DFT results

HSE06 gives N<sub>i</sub>–O<sub>i</sub> in diamond cubic Si (space group Fd-3m) (ground-state configuration in each charge state) a variation in defect formation energy with Fermi level at the top of the valence band, charge state +1, isotropic volume change of -1.5% of 125 meV, a variation in defect formation energy with Fermi level at the top of the valence band, charge state +1, isotropic volume change of +1.5% of -119 meV, a change in defect formation energy at -2% biaxial strain in the (001) plane, most favorable orientation, charge state +1, Fermi level at the VBM of -80 meV, a change in defect formation energy at +2% biaxial strain in the (001) plane, most favorable orientation, charge state +1, Fermi level at the VBM of -221 meV, a formation energy at -1% strain under [110] uniaxial stress relative to the unstrained crystal, charge state +1, energetically most favourable orientation, Fermi level at the valence band maximum of -17 meV and a formation energy at +1% strain under [110] uniaxial stress relative to the unstrained crystal, charge state +1, energetically most favourable orientation, Fermi level at the valence band maximum of -104 meV.

HSE06 predicts that a Nb<sub>Si</sub> center in beta-SiC (ground-state configuration in each charge state) (remark: not checked against measurements) has a variation in defect formation energy with Fermi level at the top of the valence band, charge state +1, isotropic volume change of -1.5% of 157 meV, a variation in defect formation energy with Fermi level at the top of the valence band, charge state +1, isotropic volume change of +1.5% of -151 meV, a ΔE<sub>form</sub> (-2% biaxial strain, (001) plane, q = +1, E<sub>F</sub> at VBM) of 343 meV, a ΔE<sub>form</sub> (+2% biaxial strain, (001) plane, q = +1, E<sub>F</sub> at VBM) of -136 meV, a ΔE<sub>f</sub> (q = +1, E<sub>F</sub> = E<sub>VBM</sub>) at -1% strain under uniaxial stress along [110] of 137 meV and a ΔE<sub>f</sub> (q = +1, E<sub>F</sub> = E<sub>VBM</sub>) at +1% strain under uniaxial stress along [110] of -36 meV.

HSE06 gives Al<sub>Hf</sub>–H<sub>i</sub> in ferroelectric orthorhombic HfO<sub>2</sub> (ground-state configuration in each charge state) (remark: not checked against measurements) a variation in defect formation energy with Fermi level at the top of the valence band, charge state -2, isotropic volume change of -1.5% of 23 meV, a variation in defect formation energy with Fermi level at the top of the valence band, charge state -2, isotropic volume change of +1.5% of -43 meV, a ΔE<sub>form</sub> (-2% biaxial strain, (001) plane, q = -2, E<sub>F</sub> at VBM) of -229 meV, a ΔE<sub>form</sub> (+2% biaxial strain, (001) plane, q = -2, E<sub>F</sub> at VBM) of -69 meV, a ΔE<sub>f</sub> (q = -2, E<sub>F</sub> = E<sub>VBM</sub>) at -1% strain under uniaxial stress along [100] of -20 meV and a ΔE<sub>f</sub> (q = -2, E<sub>F</sub> = E<sub>VBM</sub>) at +1% strain under uniaxial stress along [100] of -13 meV.